DFT results

Within r²SCAN+rVV10, a film of orthorhombic PtSi(101) on orthorhombic GeF₂(011) is found to have a shortest film–substrate distance of 1.71 Å and a potential step due to the interface dipole of 0.148 eV. Within r²SCAN+rVV10, a film of fcc Cu(100) on NaCl-type TbN(100) is found to have a shortest film–substrate distance of 2.05 Å and a potential step due to the interface dipole of 1.78 eV. Within r²SCAN+rVV10, a film of fcc Cu(100) on scheelite-type SrZnF₄(001) is found to have a shortest film–substrate distance of 2.04 Å and a potential step due to the interface dipole of 0.0912 eV. Within r²SCAN+rVV10, P63/mmc Ta2GaC(0001) on F-43m SiGe(110) is found to have a shortest film–substrate distance of 2.56 Å and a potential step due to the interface dipole of 0.262 eV. Within r²SCAN+rVV10, a film of orthorhombic PdP₂O₆(010) on cubic CdS(100) is found to have a shortest film–substrate distance of 2.32 Å. a film of rhombohedral PdCoO₂(01-15) on cubic MgTe₂(100) was studied in r²SCAN+rVV10, where its shortest film–substrate distance equals 1.95 Å and its potential step due to the interface dipole equals -0.763 eV. a film of rhombohedral B₁₃C₂(0001) on grossite CaAl₄O₇(110) was studied in r²SCAN+rVV10, where its shortest film–substrate distance equals 1.39 Å and its potential step due to the interface dipole equals 2.26 eV. Within r²SCAN+rVV10, a film of hexagonal TaB₂(0001) on palmierite-type Sr₃V₂O₈(01-15), lattice match 2 is found to have a shortest film–substrate distance of 2.06 Å and a potential step due to the interface dipole of 1.44 eV. Within r²SCAN+rVV10, Pbcn FeAl3Si2(001) on I4/mmm SnF4(001) is found to have a shortest film–substrate distance of 1.68 Å and a potential step due to the interface dipole of -2.45 eV. Within r²SCAN+rVV10, a film of tetragonal YB₄(110) on tetragonal SrTiN₂(001) is found to have a shortest film–substrate distance of 1.48 Å and a potential step due to the interface dipole of 3.16 eV. a film of tetragonal BaTiO₃(100) on stannite-type Cu₂CdSnTe₄(001) was studied in r²SCAN+rVV10, where its shortest film–substrate distance equals 1.93 Å. Within r²SCAN+rVV10, a film of rhombohedral Sb(0001) on hexagonal Al₅C₃N(0001) is found to have a shortest film–substrate distance of 3.13 Å and a potential step due to the interface dipole of 0.370 eV. a film of tetragonal TiAl(101) on tetragonal KAgO(101) was studied in r²SCAN+rVV10, where its shortest film–substrate distance equals 1.91 Å and its potential step due to the interface dipole equals 3.12 eV. Within r²SCAN+rVV10, a film of cubic ScAl₃(100) on tetragonal MgF₂(100) is found to have a shortest film–substrate distance of 2.16 Å and a potential step due to the interface dipole of -0.0799 eV. Fm-3m Pd(100) on P4/nmm WO3(001) was studied in r²SCAN+rVV10, where its shortest film–substrate distance equals 2.11 Å and its potential step due to the interface dipole equals -1.30 eV. a film of face-centered cubic Pt(100) on tetragonal Ba₂OTe(001) was studied in r²SCAN+rVV10, where its shortest film–substrate distance equals 2.65 Å and its potential step due to the interface dipole equals 3.64 eV. a film of hexagonal Ta₃AlC₂(0001) on rhombohedral CaCN₂(11-20), lattice match 2 was studied in r²SCAN+rVV10, where its shortest film–substrate distance equals 2.08 Å and its potential step due to the interface dipole equals 2.77 eV. Cmcm BaPd(010) on F-43m NbRuSb(110) was studied in r²SCAN+rVV10, where its shortest film–substrate distance equals 2.63 Å and its potential step due to the interface dipole equals -1.96 eV. Within r²SCAN+rVV10, a film of face-centered cubic Au(111) on B3 AlSb(111)A, lattice match 2 is found to have a shortest film–substrate distance of 2.55 Å and a potential step due to the interface dipole of 1.24 eV. Fm-3m Al(100) on Pnma TaVO5(100) was studied in r²SCAN+rVV10, where its shortest film–substrate distance equals 1.83 Å and its potential step due to the interface dipole equals -1.63 eV. I4/mmm Mn2Au(001) on Fd-3m Si(111) was studied in r²SCAN+rVV10, where its shortest film–substrate distance equals 2.32 Å and its potential step due to the interface dipole equals -0.976 eV. a film of cubic Ca(111) on hexagonal BaAgSb(10-10) was studied in r²SCAN+rVV10, where its shortest film–substrate distance equals 2.81 Å and its potential step due to the interface dipole equals -0.292 eV. Within r²SCAN+rVV10, a film of orthorhombic CuTe(001) on orthorhombic MoO₃(100) is found to have a shortest film–substrate distance of 3.04 Å and a potential step due to the interface dipole of -2.13 eV. a film of rhombohedral Pd₂₀Te₇(11-20) on t-ZrO₂(001) was studied in r²SCAN+rVV10, where its shortest film–substrate distance equals 2.17 Å and its potential step due to the interface dipole equals 0.00530 eV. a film of hexagonal Zn(0001) on antifluorite Na₂Te(111) was studied in r²SCAN+rVV10, where its shortest film–substrate distance equals 3.01 Å and its potential step due to the interface dipole equals 1.63 eV. a film of hexagonal La(0001) on rhombohedral ZnSnF₆(01-12) was studied in r²SCAN+rVV10, where its shortest film–substrate distance equals 2.21 Å and its potential step due to the interface dipole equals -2.44 eV. Within r²SCAN+rVV10, a film of hexagonal MnSb(10-10) on tetragonal Ba₂CaWO₆(112) is found to have a shortest film–substrate distance of 2.06 Å and a potential step due to the interface dipole of 1.49 eV. Within r²SCAN+rVV10, a film of hexagonal V₂AlC(0001) on monoclinic TiS₃(001) is found to have a shortest film–substrate distance of 2.25 Å and a potential step due to the interface dipole of 0.113 eV. a film of face-centered cubic Pd(111) on trigonal MgO₂H₂(0001) was studied in r²SCAN+rVV10, where its shortest film–substrate distance equals 2.13 Å and its potential step due to the interface dipole equals 1.26 eV. a film of fcc Cu(100) on trigonal Cs₂PtC₂(11-20) was studied in r²SCAN+rVV10, where its shortest film–substrate distance equals 2.43 Å and its potential step due to the interface dipole equals 2.85 eV. a film of α-Co₂Si(001) on columbite-type MgNb₂O₆(010) was studied in r²SCAN+rVV10, where its shortest film–substrate distance equals 1.73 Å and its potential step due to the interface dipole equals 0.209 eV. P63/mmc Zr(10-11) on R3m GeTe(11-20) was studied in r²SCAN+rVV10, where its shortest film–substrate distance equals 2.73 Å and its potential step due to the interface dipole equals -0.547 eV.